Calculated properties

HSE06 gives a tin–silicon defect pair (Sn_Si–Si_i) in diamond cubic silicon (space group Fd-3m) (charge +1, spin 1/2, about Cs symmetry, nucleus: Si with 5 Si at 2.34 to 2.45 Å, 2.44 Å from the atom with the most spin) (remark: this charge is never the stable one; the isotropic part lacks core polarization) a principal ²⁹Si hyperfine value (smallest in size) of -42.9 MHz, a principal ²⁹Si hyperfine value (middle in size) of -44.6 MHz and a principal ²⁹Si hyperfine value (largest in size) of -52.9 MHz.